r²SCAN predicts that CuNiTe4 (C2/m) has a Cu 3d partial density of states at the Fermi level per eV per Cu atom of 0.16, a Ni 3d partial density of states at the Fermi level per eV per Ni atom of 0.45, a Te 5s partial density of states at the Fermi level per eV per Te atom of 0.021 and a Te 5p partial density of states at the Fermi level per eV per Te atom of 0.45. r²SCAN predicts that trigonal HfNb3V8 (P3m1, trigonal) has a Hf 5d partial density of states at the Fermi level per eV per Hf atom of 1.03, a Nb 4d partial density of states at the Fermi level per eV per Nb atom of 0.75 and a V 3d partial density of states at the Fermi level per eV per V atom of 1.14. r²SCAN predicts that orthorhombic Y2Pd4Ga5 (Fmmm, orthorhombic) has an Y 4d partial density of states at the Fermi level per eV per Y atom of 0.43, a Pd 4d partial density of states at the Fermi level per eV per Pd atom of 0.15, a Ga 4s partial density of states at the Fermi level per eV per Ga atom of 0.025 and a Ga 4p partial density of states at the Fermi level per eV per Ga atom of 0.24. r2SCAN+rVV10 gives Y6As3TeSe2 (C2/m) an Y 4d partial density of states at the Fermi level per eV per Y atom of 0.58, an As 4s partial density of states at the Fermi level per eV per As atom of 0.004, an As 4p partial density of states at the Fermi level per eV per As atom of 0.069, a Te 5s partial density of states at the Fermi level per eV per Te atom of 0.003, a Te 5p partial density of states at the Fermi level per eV per Te atom of 0.089 and a Se 4p partial density of states at the Fermi level per eV per Se atom of 0.074. r²SCAN predicts that tetragonal AgAu4Zn3 (P4/mmm, tetragonal) has an Ag 4d partial density of states at the Fermi level per eV per Ag atom of 0.047, an Au 5d partial density of states at the Fermi level per eV per Au atom of 0.062 and a Zn 3d partial density of states at the Fermi level per eV per Zn atom of 0.005. r²SCAN predicts that tetragonal Nb5W4Fe (P4/mmm, tetragonal) has a Nb 4d partial density of states at the Fermi level per eV per Nb atom of 0.47, a W 5d partial density of states at the Fermi level per eV per W atom of 0.47 and a Fe 3d partial density of states at the Fermi level per eV per Fe atom of 0.57. r²SCAN gives Mg3Ir2PdIn3 (P-62m) an Ir 5d partial density of states at the Fermi level per eV per Ir atom of 0.44, a Pd 4d partial density of states at the Fermi level per eV per Pd atom of 0.17, an In 5s partial density of states at the Fermi level per eV per In atom of 0.081 and an In 5p partial density of states at the Fermi level per eV per In atom of 0.44. r²SCAN predicts that monoclinic Ba8Au2P (C2/m, monoclinic) has a Ba 5d partial density of states at the Fermi level per eV per Ba atom of 0.72, an Au 5d partial density of states at the Fermi level per eV per Au atom of 0.018 and a P 3p partial density of states at the Fermi level per eV per P atom of 0.19. r²SCAN gives orthorhombic MoPt (Amm2, orthorhombic) a Mo 4d partial density of states at the Fermi level per eV per Mo atom of 0.87 and a Pt 5d partial density of states at the Fermi level per eV per Pt atom of 0.38. r²SCAN gives cubic ScNbAl4 (F-43m, cubic) a Sc 3d partial density of states at the Fermi level per eV per Sc atom of 0.072, a Nb 4d partial density of states at the Fermi level per eV per Nb atom of 0.24 and an Al 3p partial density of states at the Fermi level per eV per Al atom of 0.014. r²SCAN gives orthorhombic Ti5Rh4Au (Pmmm, orthorhombic) a Ti 3d partial density of states at the Fermi level per eV per Ti atom of 1.10, a Rh 4d partial density of states at the Fermi level per eV per Rh atom of 0.37 and an Au 5d partial density of states at the Fermi level per eV per Au atom of 0.11. r²SCAN gives tetragonal Ca2ScRh5B2 (P4/mbm, tetragonal) a Ca 3d partial density of states at the Fermi level per eV per Ca atom of 0.17, a Sc 3d partial density of states at the Fermi level per eV per Sc atom of 0.47, a Rh 4d partial density of states at the Fermi level per eV per Rh atom of 0.29 and a B 2p partial density of states at the Fermi level per eV per B atom of 0.25.